compound, symmetry, case, functional, computed band-gap energy [eV]
YSeO3F, P21/m, "(010) surface, 3.5 Å film", HISS, 5.63
CoMo2NiSi2, R3m, "(11-20) facet, 5.8 Å film", DFT-HSE06, 0.00